Task: estimate the PBEsol result for HfTiVN₃ [P3m1, No. 156] (biaxially strained by +1.6% in the (0001) plane, cell otherwise fixed).
Answer: lowest optical-branch frequency at the BZ center (negative for an imaginary mode) 130.9 1/cm

Task: estimate the HSEsol result for SrCaZn [P4/nmm, No. 129].
Answer: lowest optical-branch frequency at the BZ center (negative for an imaginary mode) 64.40 1/cm

Task: estimate the r2SCAN result for BaBiO3 [R3].
Answer: lowest optical-branch frequency at the BZ center (negative for an imaginary mode) 90.40 1/cm

Task: estimate the PET-OMat-S (machine-learned potential) result for TaW₃Mo₄ [Pmmm, No. 47] ((100)-plane biaxial strain: +0.75%).
Answer: lowest optical-branch frequency at the BZ center (negative for an imaginary mode) 96.88 1/cm

Q: What does PBEsol give for In₄AlAs₄Sb [R3m, No. 160]?
A: The lowest optical-branch frequency at the BZ center (negative for an imaginary mode) is 30.12 1/cm.

Q: What does PBEsol give for HfSc2B6 [P6/mmm]?
A: The lowest optical-branch frequency at the BZ center (negative for an imaginary mode) is 221.7 1/cm, the ab-plane electron-phonon resistivity at 300 K is 7.418 uOhm cm, the ρph(300 K) along c is 11.46 uOhm cm, the λep is 0.274 and the electronic mean free path at T = 300 K is 15.58 nm.

Q: What does r2SCAN give for Ba₂BeN₂ [I4/mmm, No. 139]?
A: The lowest optical-branch frequency at the BZ center (negative for an imaginary mode) is 72.68 1/cm.

Task: estimate the r2SCAN result for K₄Cu₄SeS₃ [Imm2, No. 44].
Answer: lowest optical-branch frequency at the BZ center (negative for an imaginary mode) 60.17 1/cm

Q: What does PBEsol give for Ni2AuAg3 [P4/mmm]?
A: The lowest optical-branch frequency at the BZ center (negative for an imaginary mode) is 59.08 1/cm.

Q: What does r2SCAN+D3(BJ) give for zirconium molybdate [C2/m, No. 12]?
A: The lowest optical-branch frequency at the BZ center (negative for an imaginary mode) is 70.18 1/cm.

Task: estimate the PBEsol result for TiMoSi₂C₄ [P3m1, No. 156] (under an applied pressure of 8 GPa).
Answer: lowest optical-branch frequency at the BZ center (negative for an imaginary mode) 78.79 1/cm

Task: estimate the HSE06 result for Sc2Ni2Si [Immm] (-2.25% biaxial strain in the (001) plane, other dimensions held).
Answer: lowest optical-branch frequency at the BZ center (negative for an imaginary mode) 173.5 1/cm

Q: What does rev-vdW-DF2 give for WMoS₃Se [P3m1, No. 156] (ε_[0001] = +3.6%, uniaxial)?
A: The lowest optical-branch frequency at the BZ center (negative for an imaginary mode) is 20.98 1/cm.

Q: What does LDA give for Al₅P₂AsN₂ [I-4m2, No. 119]?
A: The lowest optical-branch frequency at the BZ center (negative for an imaginary mode) is 75.67 1/cm, the relative permittivity εr (electronic contribution, averaged over directions) is 8.108, the directionally averaged long-wavelength refractive index is 2.848 and the birefringence n∥ − n⊥ relative to the optic axis is 0.100.

Task: estimate the MACE-MPA-0 (machine-learned potential) result for AgCu₅Sn₂ [Amm2, No. 38].
Answer: lowest optical-branch frequency at the BZ center (negative for an imaginary mode) 54.40 1/cm

Task: estimate the r2SCAN+D3(BJ) result for FrNa₂AsS₄ [I-42m, No. 121].
Answer: lowest optical-branch frequency at the BZ center (negative for an imaginary mode) 39.89 1/cm, relative permittivity εr (electronic contribution, averaged over directions) 3.626, directionally averaged long-wavelength refractive index 1.904 and birefringence n∥ − n⊥ relative to the optic axis 0.019